Computed values

crystal	space group	system	functional	remark	harmonic mean of the directional hole effective masses [m₀]
manganese phosphorus trisulfide	C2/m	-0.75% [010] uniaxial strain	rev-vdW-DF2	doubtful	1.036